Q: What does HSE06 hybrid DFT give for the F-P pair (F_i–P_N) in wurtzite gallium nitride (P6_3mc) (net spin 0 μB at charge +3 and 1 μB at charge +2, in a metastable form at charge +3) (remark: it has rearranged away from the named sites; one charge is never the lowest (negative U))?
A: The triple donor level (2+/3+) above Ev is 0.19 eV and the triple donor level (2+/3+) below Ec is 3.02 eV.

Q: What does r2SCAN meta-GGA give for an added Mo atom in a-TeO2 (mean over cells' lowest sites) (remark: not checked against measurements; a learned potential made the glass)?
A: The transition level (5+/6+) above Ev is 1.11 eV.

When ZnS (phase not stated) is measured, the defect level below the conduction band is 0.35 eV (for Sc, donor, Zn site).
Q: What does HISS give for Sc on Zn's site in zinc-blende ZnS (F-43m) (net spin 0 μB at charge +1 and 1 μB at charge 0) (remark: this method missed its lab check)?
A: The donor level (0/1+) above Ev is 3.18 eV and the donor level (0/1+) below Ec is 0.74 eV.

Q: What does r²SCAN with HSE06 band edges give for Ca at the Ti position in rutile titanium dioxide (remark: the host's gap is unsure; the carriers probably lie mostly on the host's atoms)?
A: The transition level (2-/0) above Ev is 0.54 eV and the transition level (2-/0) below Ec is 2.83 eV.